* monoclinic C<sub>6</sub>H<sub>9</sub>N<sub>3</sub>S<sub>2</sub> [#4], (001) in-plane biaxial strain of +2.4%: rVV10 energy relative to the unstrained structure 0.677 meV per atom, mean in-plane stress (negative in compression) 0.379 GPa
* Ga3Al2P2Sb3 [I-4m2], +1.5% shear strain between [110] and [001]: SevenNet-0 (machine-learned potential) energy relative to the unstrained structure 0.383 meV per atom, shearing stress (τ) 0.319 GPa
* hexagonal Nb<sub>4</sub>ZnC<sub>2</sub>As [#187], (0001) in-plane biaxial strain of +1.5%: MACE-MPA-0 (machine-learned potential) energy relative to the unstrained structure 4.930 meV per atom, mean in-plane stress (negative in compression) 3.523 GPa
* monoclinic MgCdSn<sub>4</sub>O<sub>6</sub> [#6], (001) in-plane biaxial strain of -1%: rev-vdW-DF2 energy relative to the unstrained structure 0.631 meV per atom, mean in-plane stress (negative in compression) -0.422 GPa
* Sc5Co4Pd [P4/mmm], -3% biaxial strain in the (001) plane: DFT (PBEsol) (remark: doubtful) energy relative to the unstrained structure 19.82 meV per atom
* Fe5Pt2PdNi2 [P4/mmm], -2.4% biaxial strain in the (100) plane: MACE-MPA-0 (machine-learned potential) energy relative to the unstrained structure 17.68 meV per atom, mean in-plane stress (negative in compression) -8.935 GPa
* NbRuFeIn [F-43m], +1.5% biaxial strain in the (001) plane: MACE-MPA-0 (machine-learned potential) energy relative to the unstrained structure 6.090 meV per atom, mean in-plane stress (negative in compression) 4.085 GPa
* monoclinic Hg<sub>3</sub>Zn<sub>3</sub>Se<sub>4</sub>Te<sub>2</sub> [#8], (100) in-plane biaxial strain of -0.8%: SG4 energy relative to the unstrained structure 0.817 meV per atom, mean in-plane stress (negative in compression) -0.537 GPa
* triclinic AlIn<sub>2</sub>Se<sub>3</sub> [#1], +1.2% [010] uniaxial strain: rev-vdW-DF2 energy relative to the unstrained structure 0.725 meV per atom, tension-positive uniaxial stress 0.700 GPa
* orthorhombic strontium zirconate [#62], -1.2% [100] uniaxial strain: DFT (r2SCAN) energy relative to the unstrained structure 1.356 meV per atom, tension-positive uniaxial stress -2.603 GPa
* PdCo2Sn4 [C2/m], +0.8% biaxial strain in the (100) plane: MACE-MPA-0 (machine-learned potential) energy relative to the unstrained structure 1.328 meV per atom, mean in-plane stress (negative in compression) 1.396 GPa
* VPd3 [Fmmm], +2% biaxial strain in the (001) plane, other dimensions held: PET-OMat-S (machine-learned potential) energy relative to the unstrained structure 12.30 meV per atom, mean in-plane stress (negative in compression) 6.072 GPa